Pd3Ag4 (Immm, orthorhombic) / r2SCAN meta-GGA / elastic constant C11 198 GPa / elastic constant C12 126 GPa / elastic constant C13 76.8 GPa / elastic constant C22 164 GPa / elastic constant C23 120 GPa / elastic constant C33 209 GPa
Ag5Pb2O6 (P-31m, trigonal) / r2SCAN meta-GGA / elastic constant C11 131 GPa / elastic constant C12 84.7 GPa / elastic constant C13 86.8 GPa / elastic constant C33 206 GPa / elastic constant C44 8.6 GPa / elastic constant C15 -0.6 GPa
AgCrHfS4 (Cm, monoclinic) / r2SCAN meta-GGA / elastic constant C46 -13.8 GPa
Zr2Co2Cu (Immm, orthorhombic) / r2SCAN meta-GGA / elastic constant C44 21.1 GPa / elastic constant C55 47.0 GPa / elastic constant C66 49.4 GPa
Ta4Ga2CN (P-3m1, trigonal) / r2SCAN meta-GGA / elastic constant C11 351 GPa / elastic constant C12 158 GPa / elastic constant C13 158 GPa / elastic constant C33 359 GPa / elastic constant C44 150 GPa / elastic constant C14 1.9 GPa
ScZrFeCu (F-43m, cubic) / r2SCAN meta-GGA / elastic constant C11 157 GPa / elastic constant C12 74.2 GPa / elastic constant C44 45.1 GPa
GaSiAsS (P3m1, trigonal) / r2SCAN+rVV10 / elastic constant C11 136 GPa / elastic constant C12 30.2 GPa / elastic constant C13 12.1 GPa / elastic constant C33 27.7 GPa / elastic constant C44 8.8 GPa / elastic constant C14 -5.0 GPa
La2GeS5 (P21/c, monoclinic) / r2SCAN+rVV10 / elastic constant C11 89.0 GPa / elastic constant C12 49.4 GPa / elastic constant C13 37.5 GPa / elastic constant C22 96.9 GPa / elastic constant C23 43.2 GPa / elastic constant C33 98.2 GPa